Calculated properties

[rev-vdW-DF2//r2SCAN+rVV10] bare W(110), (cyclopentadienyl)tris(dimethylamido)hafnium adsorbed on a full inhibitor layer of N,N-dimethylaniline (bound by PhNMe2 → C8H10N* + ½ H2; 2.0 per nm²), 1.48 nm² cell (remark: not checked against measurements): molecular adsorption energy, E(surface + molecule) − E(surface) − E(molecule) = -0.81 eV
[HSE06] monoclinic hafnium oxide, cobalt-for-hafnium substitution, charge -1, spin 2, about C1 symmetry, nucleus: O with 3 Hf at 2.12 to 2.21 Å and 1 Co at 2.26 Å, 2.26 Å from the atom with the most spin: p contribution to the site's PAW-sphere spin magnetisation = 0.047 electrons
[RPBE//r2SCAN+rVV10] adsorbate-free c(4×4)β GaAs(001), reaction PH3(g) → PH2* + H* (dissociative adsorption) at the two atoms of one dimer (bare As and bare As), the dimer is the middle one of its block, 1.28 nm² cell (remark: r2SCAN+rVV10 missed its lab check on barriers): barrier height referenced to the adsorbed state = 1.93 eV, ΔE‡ measured from the infinitely separated reactants = 2.06 eV, effective energy barrier (largest climb from any state to any later state on the path) = 2.06 eV
[HSE06] O vacancy near the interface of SiO₂ on the (0001) and (000-1) faces of 4H-SiC, 0.9 Å into the amorphous SiO2 from interface 1, the Si face, (0001), of 4H-SiC against SiO2, total charge +1, reaction: Si-H-Si → Si-Si + H on a nearby anion (remark: one path at one site in one model; the products have a lower arrangement; not checked against measurements): reverse activation energy = 1.55 eV, reaction energy, ΔE = 0.87 eV
[rev-vdW-DF2] the reaction CH3CH2OH* → CH3CH2O* + H* on Ru(0001) precovered with 1.9 (Cp) per nm², 1.59 nm² cell (remark: this method missed its lab check on clean surfaces' barriers): barrier height from the adsorbed reactant to the transition state = 0.52 eV, activation energy of the reverse reaction from the separately adsorbed products = 1.20 eV
[ωB97X-D3(BJ)] the gas-phase abstraction Ni(dmap)2 + H → Ni(CH3N(CH3)CH2C(CH3)O)(dmap) + H2, dmap: 1-dimethylamino-2-propoxide: length of the reacting C–H bond in the first reactant = 1.12 angstrom, C–H Mayer bond order in the first reactant (reacting bond) = 0.91, Hirshfeld partial charge on the Ni atom of the first reactant = 0.17 e, q_Hirshfeld(C) at the reaction site in the first reactant = 0.00 e
[harmonic transition-state theory on r2SCAN+rVV10//rev-vdW-DF2] reaction Co(Me-amd)* → Co(CH3NC(CH3)NCH2)* + H* on Co/Si-terminated CoSi2(110), Me-amd: N,N'-dimethylacetamidinate (remark: the same calculation in rev-vdW-DF2 missed its lab check on barriers): log10 k_fwd (s⁻¹) at 200 °C = 6.0, log10 k_fwd (s⁻¹) at 300 °C = 7.2, log10 k_fwd (s⁻¹) at 400 °C = 8.0, log10 of the reverse rate constant in s⁻¹ at 300 °C, per site at unit coverages = 6.2
[DD-PBE0 on HSE06 geometries] cubic boron nitride (space group F4̄3m), oxygen-for-nitrogen substitution, charge 0, spin 1/2, about Td symmetry, nucleus: O with 4 B at 1.65 Å, part of the defect, 1.65 Å from the atom with the most spin (remark: this charge is never the stable one; may not be the lowest state of this charge; not fully relaxed; the cell is far too small for this state): isotropic ¹⁷O HFCC = -192 MHz, anisotropic part b of the ¹⁷O hyperfine interaction (A∥ = a_iso + 2b) = 0.00 MHz, ¹⁷O quadrupolar coupling constant CQ = 0.00 MHz, ∫(ρ↑ − ρ↓) dV over the atom's Voronoi cell = 0.019 electrons
[r2SCAN with spin–orbit coupling + Boltzmann transport with a constant mean free path] orthorhombic RhLa (space group Cmcm), r2SCAN structure, axes a < c < b (remark: the same calculation in r2SCAN missed its lab check): initial slope dρ_H/dB of the ordinary Hall resistivity for B ∥ a at 295 K (negative if electron-like) = -6.66 ×10⁻¹⁰ m³/C, ordinary low-field Hall coefficient RH for B ∥ b at 295 K (negative for electrons) = 14.8 ×10⁻¹⁰ m³/C, low-field ordinary Hall coefficient RH at 295 K for B ∥ c = -25.1 ×10⁻¹⁰ m³/C, ordinary Hall effect (OHE) coefficient averaged over orientations at 295 K (weak field, negative for electrons) = -5.64 ×10⁻¹⁰ m³/C
[r²SCAN] non-crystalline In-Zn oxide of metal composition In:Zn = 1:5, O atom (bonded to 4 Zn; 2.45 Å from the defect) at an O vacancy holding two H (charge 0; as two H on metals; the missing O was bonded to 1 In and 3 Zn; nearest metals Zn at 2.0 Å, Zn at 2.1 Å, In at 2.4 Å, Zn at 2.6 Å and Zn at 2.6 Å) (remark: such values missed their lab check; a learned potential made the glass): C_Q (e²qQ/h) of ¹⁷O = 2.20 MHz, EFG asymmetry parameter η = 0.51
[transition-state theory on HSE06-D3(BJ)//r2SCAN+rVV10 with a ωB97M-V cluster correction] otherwise Br-covered Si(001)-2×1, reaction AsH3(g) → AsH2* + H* (dissociative adsorption) at the two atoms of one dimer (bare Si and bare Si), 2.36 nm² cell (remark: r2SCAN+rVV10 missed its lab check on barriers): log10 k (s⁻¹) for barrier crossing from the adsorbed state, 1000 °C = 9.8
[PBE0-D3(BJ)] gas-phase reaction ZnEtCl → ZnEt + Cl: Zn-Cl bond length to the leaving ligand in the reactant = 2.094 angstrom, summed Wiberg-Mayer bond order to the departing ligand = 0.41, relaxed force constant of the dissociating bond = 240 N/m, net charge on the dissociating ligand in the undissociated reactant from Bader analysis = -0.61 e, electronic bond dissociation energy without fragment relaxation = 459 kJ mol⁻¹
[HSE06+D3(BJ)//r2SCAN+rVV10] a 2-atom Pd cluster on bare AlN(10-10), lowest form found, unreacted with the surface (remark: the same calculation in r2SCAN+rVV10 missed its lab check): Eb = [n E_adatom/slab − E_cluster/slab − (n − 1) E_slab]/n = 0.11 eV, ΔE for detaching one adatom to infinite separation on the surface = 0.22 eV, cohesive energy per atom of the adsorbed cluster, including its bonding to the surface, vs. free atoms (positive = bound) = 2.84 eV
[rev-vdW-DF2] Nb(CH3O)5 adsorbed on Si-terminated NbSi2(10-12): adsorption-induced change in zero-point energy = 0.08 eV, q_Bader(ads) = -1.70 e, work function change upon adsorption at one adsorbate per 2.05 nm² = -0.97 eV, upper end of the adsorbate's harmonic vibrational spectrum = 3057 cm⁻¹
[CCSD(T)//PBE0-D3(BJ)] gas-phase reaction TaCl4(OEt) → TaHCl4 + MeCHO (remark: not checked against measurements): heat of reaction at 298 K (ΔH, negative if exothermic) = 225.8 kJ mol⁻¹
[DD-PBE0 on HSE06 geometries] 4H-silicon carbide, cobalt-for-silicon substitution, 4H polytype, charge 0, spin 1/2, on the hexagonal site of Si, about Cs symmetry, nucleus: Si with 4 C at 1.88 to 1.89 Å, 3.12 Å from the atom with the most spin, mean of 3 alike (remark: may be spin-contaminated): ∫(ρ↑ − ρ↓) dV over the atom's Voronoi cell = 0.014 electrons